With DFT-r2SCAN, we obtain for Sc3Ti4 in P6_3/m, no. 176 a Sc 3d PDOS at E_F (states/eV/Sc atom) of 0.88 and a Ti 3d PDOS at E_F (states/eV/Ti atom) of 0.78.
Calculations on TbRuB2 in Pnma, no. 62 with DFT-r2SCAN (remark: metallic, and in good metals electrons carry most of the heat) yield a ratio of bulk modulus to shear modulus of 1.71, a longitudinal elastic wave velocity (v_l) of 6.05 km s⁻¹, a transverse acoustic velocity of 3.47 km s⁻¹, a mean sound velocity v_m of 3.86 km s⁻¹, a Debye temperature of 495 K and a minimum lattice thermal conductivity κ_min of 1.3 W/(m K).
Calculations on Sr5InSi2 in I4/mcm with DFT-r2SCAN yield a Bader partial charge averaged over Sr sites of 1.25 e, a Bader partial charge averaged over In sites of -2.50 e and a Bader partial charge averaged over Si sites of -1.87 e.
Calculations on SrCaCuO3 in C2/m, no. 12 with DFT-r2SCAN yield a magnetic moment of 0.00 μB per atom.
Calculations on Ba2YCu5S6 in C2/m, no. 12 with DFT-r2SCAN yield an electron density-of-states effective mass of 1.5 m₀, a N_c at room temperature of 4.5e+19 cm⁻³, a ΔE to next CB of 0.54 eV, a valence-band hole effective mass of 1.0 m₀, a hole DOS mass m_dh of 1.2 m₀ and a valence band effective density of states N_v at room temperature of 3.5e+19 cm⁻³.
Calculations on KZn4SbO7 in P6_3mc, no. 186 with DFT-r2SCAN yield a formation energy relative to the convex hull of 0.0 meV/atom, a cohesive energy of the solid of 3.94 eV per atom, a density of 5.47 g cm⁻³ and a DFT+SOC formation energy of -1.698 eV per atom.
With DFT-r2SCAN, we obtain for Ni12Sn3As in P4/mmm a real part of the dielectric function at 633 nm of -14 and a dielectric loss factor ε″ at 633 nm wavelength of 21.
With DFT-r2SCAN, we obtain for Ag2AsS2 in Pc, no. 7 a hole effective mass m_h* at 2° from [001] of 0.58 m₀, a hole effective mass along [010] of 2.1 m₀ and a m_h* (2° from a*) of 15 m₀.